According to r²SCAN ΔSCF, an O atom (of a hydroxyl; neighbours Ga at 1.85 Å (which has 4 O), Zn at 1.93 Å (4 O); H at 1.014 Å; 1.01 Å from the defect) at interstitial H (charge -1; as a hydroxyl; nearest metals Ga at 2.3 Å, Zn at 2.5 Å, Ga at 2.7 Å, Ga at 2.8 Å and Zn at 3.0 Å) in amorphous InGaZnO4 of low density (4.75 g/cm³) (remark: a learned potential made the glass; it may ionize in a larger cell; metals trap two of the electrons, and in HSE06 such forms are almost never as stable as charge +1; includes a lasting rearrangement of the glass; without the cell's charged background, about 0.2 eV higher per unit of positive charge) has an O 1s binding energy relative to the average for oxygen in the defect-free film of 0.99 eV. According to HSE06 ΔSCF, an O atom (bonded to 1 Si at 1.62 Å and 2 Hf at 2.11 to 2.31 Å; 0.2 Å into the amorphous SiO2 from the SiO2/HfO2 interface nearest the channel's lower face) in a stack of Si(001)/nitrided SiO2/HfO2 stack (remark: atoms' shifts narrowly missed their lab check; one small model of the interface) has an O 1s core-level shift (CLS) from the average BE inside the amorphous SiO2 covering the channel's upper face of -0.26 eV. At the PBEsol ΔSCF on HSE06 geometries level, an O atom (bonded to 3 Si at 1.76 to 1.84 Å; 2.8 Å from the defect's centre; 2.9 Å into the amorphous SiO2 from the interface at the Ga face (0001) of GaN) at an O vacancy (charge +2; 4.4 Å into the amorphous SiO2 from the interface at the Ga face (0001) of GaN) in a stack of GaN capped with SiO2 on its polar surfaces (remark: atoms' shifts narrowly missed their lab check; one small model of the interface; includes a wider rearrangement of the stack; atoms move off their sites; the defect has rebonded away from its first site) shows a defect-induced shift in the O 1s binding energy of the same atom of 2.21 eV, an initial-state component of the O 1s CLS vs. the same atom in the defect-free cell of 2.38 eV and a final-state component of the O 1s CLS vs. the same atom in the defect-free cell of -0.17 eV. At the HSE06 ΔSCF on r²SCAN geometries level, a Br_O center in B4 ZnO (charge +1, atom: O with 4 Zn at 1.93 to 1.98 Å, 3.3 Å from the defect) (remark: such values missed their lab check) shows an O 1s core-level binding energy shift from the defect-free crystal of 0.49 eV. According to LAK ΔSCF on r²SCAN geometries, an O atom (neighbours Ga at 1.85 Å (which has 5 O), Zn at 2.10 Å (4 O), Zn at 2.10 Å (4 O), In at 2.17 Å (6 O); 2.37 Å from the defect) at interstitial H (charge -1; as H on metal; nearest metals In at 1.8 Å, Zn at 1.9 Å, Zn at 1.9 Å, Zn at 2.3 Å and Ga at 3.2 Å) in amorphous oxide with a metal composition of In:Ga:Zn = 2:1:1 (remark: not checked against measurements; a learned potential made the glass; usually not the lowest form at this charge; without the cell's charged background, about 0.2 eV higher per unit of positive charge) has an O 1s binding energy relative to the average for oxygen in the defect-free film of -0.10 eV. According to r²SCAN ΔSCF, an O atom (neighbours Ga at 1.79 Å (which has 4 O), Zn at 1.89 Å (4 O), Zn at 1.97 Å (5 O)) in amorphous oxide with a metal composition of In:Ga:Zn = 1:3:6 (no defects, quench #2) (remark: not checked against measurements; a learned potential made the glass) has an O 1s binding energy relative to the average for oxygen in the defect-free film of -0.10 eV. At the HSE06 ΔSCF on r²SCAN+rVV10 geometries level, an O atom (in C8H14HfNO; bonded to C and Hf; accepting an H bond from O) of the adsorbed product of the step O-Hf(C5H5)(NMe2)2* + MeOH → O-Hf(C5H5)(NMe2)(OMe)* + HNMe2 (earlier: HfCp(NMe2)3 binds at O-H and loses NMe2 as HNMe2) on (101)-oriented α-cristobalite SiO2 with a single-silanol surface concentration of 4.9 × 10¹⁴ cm⁻² (surface coverage 0.61 nm⁻²) (remark: not checked against measurements; the product may have lower forms) shows an O 1s CLS (ref. O bonded to H and C in MeOH gas) of -1.85 eV. According to RPBE ΔSCF on r²SCAN+rVV10 geometries, an O atom (bonded to H and C; donating an H bond to O) of intact adsorbed EtCOOH on (110) surface of molybdenum with a 2×1 superstructure of oxygen in threefold hollows at half-monolayer coverage (surface coverage 0.89 nm⁻²) (remark: not checked against measurements) has a core-level O 1s binding-energy shift (relative to O bonded to H and C in gaseous EtCOOH, after adding the adsorbate-free surface's work function) of -1.67 eV.